DFT results

InAsSe (Pnma), gap: HSE06, wavelength: 589, thickness: 500
functional: an independent-particle absorption spectrum (r2SCAN, shifted to HSE06's gap)
calculated absorption onset offset E_onset − E_g: 0.07 eV
refractive index at 589 nm: 3.30
birefringence at 589 nm: 0.579

Lu2Sn2O7 (lutetium stannate) (Fd-3m), gap: G0W0, wavelength: 589, thickness: 500
functional: an independent-particle absorption spectrum (r2SCAN, shifted to G0W0's gap)
calculated absorption onset offset E_onset − E_g: 0.47 eV
refractive index at 589 nm: 1.95
birefringence at 589 nm: 0.000

copper manganese oxide (CuMnO2) (C2/m), gap: own, wavelength: 589, thickness: 500
functional: r2SCAN+U+rVV10
calculated absorption onset offset E_onset − E_g: 0.26 eV
calculated Kane energy parameter of the lowest vertical band-to-band transition: 0.26 eV
refractive index at 589 nm: 2.87
birefringence at 589 nm: 1.110